DFT results

- a-InGaZnO4 cooled at a rate of 270 × 10¹² K/s, O atom (bonded to 2 Ga and 1 Zn; 2.58 Å from the defect) at an O vacancy (charge 0; the missing O was bonded to 1 In, 1 Ga and 2 Zn; nearest metals Ga at 1.5 Å, In at 1.9 Å, Zn at 2.2 Å, Zn at 2.5 Å and In at 3.5 Å): r²SCAN (remark: not checked against measurements; a learned potential made the glass; with the core hole its sign may differ) initial-state O 1s binding-energy shift (relative to its element's mean in the defect-free film) 0.36 eV, initial-state O 1s binding-energy shift (relative to the same atom without the defect) -0.11 eV